{"formula": "monoclinic ZrO2", "sg": "P21/c", "case": "La on Zr's site next to Y on Zr's site, charge -1, spin 1/2, about C1 symmetry, nucleus: Zr with 7 O at 2.02 to 2.37 Å, 2.08 Å from the atom with the most spin", "xc": "hybrid DFT (HSE06)", "remark": "this charge is never the stable one; the isotropic part lacks core polarization", "b(⁹¹Zr) (axial hf coupling, A∥ = a + 2b) [MHz]": -1.02}
{"formula": "HZO", "sg": "Pc", "case": "Ga_Hf–Ta_Hf pair, polar orthorhombic phase, Hf and Zr in alternate (001) planes, charge -1, spin 1/2, about C1 symmetry, nucleus: Zr with 7 O at 2.08 to 2.29 Å, 3.39 Å from the atom with the most spin", "xc": "DD-PBE0 on HSE06 geometries", "remark": "hardly checked against measurements for such a metal; the isotropic part lacks core polarization", "b(⁹¹Zr) (axial hf coupling, A∥ = a + 2b) [MHz]": 0.67}